Simulation summary

crystal  case  functional  remark  Δ‡G at 25 °C (greatest increase from the reactants or any preceding local minimum) [kJ mol⁻¹]  decadic logarithm of the Eyring–Polanyi rate per bond in s⁻¹ at 25 °C with etchant at 1 mol dm⁻³
anionic HF2⁻ cleavage of the Si–O bond in Si(CH3)2–O of the cyclic organosilicate low-k model Si(CH3)2O(SiH2O)2, aqueous  3 further explicit waters, etchant at 1 mol/L, associative path  PBE0-D3(BJ)/SMD//B3LYP-D4  this method missed its lab check  95.2  -3.9
the aqueous oxidation of the Ge-Ge bond of Ge(OGeH3)2(GeH3)-GeH3 (a cluster model of germanium under its native oxide) by peracetic acid  3 further explicit waters, etchant at 1 mol/L, multistep oxidation  r2SCAN-D4/SMD//B3LYP-D4  this method missed its lab check; ωB97M-V's barriers for Ge and SiGe are far above those from measured etch rates  58.6  2.5